DFT results

Compound & System & Theory & Remark & Result \\
\hline
the reaction cyclo[CCHCHCHCH]* → CHCHCHCHC* on Mo(321) & - & harmonic transition-state theory on RPBE//rev-vdW-DF2 & the barrier may be far too high, as the path may not begin at the reactant's lowest pose & log10 of the forward rate constant in s⁻¹ (200 °C) -2.3; log10 of the forward rate constant in s⁻¹ (300 °C) 0.4; log10 of the forward rate constant in s⁻¹ (400 °C) 2.3; log10 of the backward rate constant in s⁻¹ (300 °C) -0.2 \\
the reaction Me-amd* + CH3OH* → HMe-amd* + CH3O* on Ru(10-15) & HMe-amd: N,N'-dimethylacetamidine, Me-amd: N,N'-dimethylacetamidinate & harmonic transition-state theory on RPBE//rev-vdW-DF2 & no saddle, as the path falls straight to the products & log10 of the forward rate constant in s⁻¹ (200 °C, per site at unit coverages) 6.9; log10 of the forward rate constant in s⁻¹ (300 °C, per site at unit coverages) 7.7; log10 of the forward rate constant in s⁻¹ (400 °C, per site at unit coverages) 8.3; log10 of the backward rate constant in s⁻¹ (300 °C, per site at unit coverages) 8.4 \\